compound	space group	expt.	method	formation energy [eV/atom]
Al<sub>5</sub>Hf<sub>17</sub>Y<sub>4</sub>Ca<sub>6</sub>Sr<sub>2</sub>Te<sub>12</sub>	I4/mmm	-	r²SCAN	-1.01
PdThS3	Pnma	-	r2SCAN+rVV10	-1.57
Sb4TeSe5	P21/c	-	r2SCAN+rVV10	-0.25
Y4ON3	Pm-3m	-	r²SCAN	-2.30
Hg<sub>7</sub>TiMg<sub>8</sub>	Pmm2	-	r²SCAN	-0.17
VHfCsO<sub>5</sub>	Pna2<sub>1</sub>	-	r²SCAN	-3.01
Sn<sub>2</sub>IrNi	P-3m1	-	r²SCAN	-0.25
InZn<sub>2</sub>CuS<sub>4</sub>	I-4	-	r²SCAN	-0.81
Ru<sub>2</sub>YGe<sub>2</sub>	I4/mmm	-	r²SCAN	-0.70
Mn<sub>23</sub>Ba<sub>11</sub>KBP<sub>24</sub>	Cm	-	HSEsol	-0.96
IrNi<sub>16</sub>LiO<sub>18</sub>	P-31m	-	r2SCAN+U	-1.20
Pt<sub>4</sub>Si<sub>7</sub>	R-3m	-	r²SCAN	-0.47
cubic lithium cesium molybdate	-	-	r2SCAN+rVV10	-2.33
SnCuPd<sub>5</sub>La	P4/mmm	-	r²SCAN	-0.59
Zr<sub>2</sub>PTe<sub>2</sub>	P-3m1	-	r2SCAN+rVV10	-1.28
magnesium metavanadate (MgV<sub>2</sub>O<sub>6</sub>)	C2/c	MgV2O6 (C2/m): formation enthalpy = -2208.3 kJ/mol, or -2.5431 eV/atom (298 K)	r2SCAN+U	-2.55
La<sub>2</sub>Pb<sub>4</sub>O<sub>7</sub>	C2/m	-	r²SCAN	-2.19
TiP2O7	P21/c	-	r²SCAN	-2.69
Zr<sub>7</sub>Na<sub>2</sub>N<sub>10</sub>	P2<sub>1</sub>/m	-	r²SCAN	-1.64
InAsO4	Cmcm	InAsO4 (phase not stated): formation enthalpy = -233.8 kcal/mol (298 K)	r²SCAN	-1.59
WHfC<sub>2</sub>	R3m	-	r²SCAN	-0.58
Cs2GaAlTe4	I-42m	-	r2SCAN+rVV10	-0.92
Al<sub>3</sub>Mo<sub>2</sub>Si	C2	-	r²SCAN	-0.31
ZnBiCl<sub>4</sub>	P4/nnc	-	r²SCAN	-1.19
Mo<sub>3</sub>Cu<sub>2</sub>BaNa<sub>2</sub>O<sub>12</sub>	I4<sub>1</sub>/acd	-	r²SCAN	-2.04
Mn2Co5Si12	P4/mmm	-	r²SCAN	-0.34
BiScB<sub>2</sub>O<sub>6</sub>	R-3	-	r²SCAN	-2.63
CsZn5GaS7	Pmn21	-	r2SCAN+rVV10	-0.99
Be<sub>2</sub>HgSe<sub>3</sub>	Cc	-	r2SCAN+rVV10	-0.67
Al<sub>2</sub>Au<sub>6</sub>MgAg<sub>3</sub>O<sub>6</sub>	Cm	-	r²SCAN	-1.27
AlBiO<sub>4</sub>	I4<sub>1</sub>md	-	r²SCAN	-1.84
CaFe2O4-type strontium indate	-	-	r2SCANh	-2.24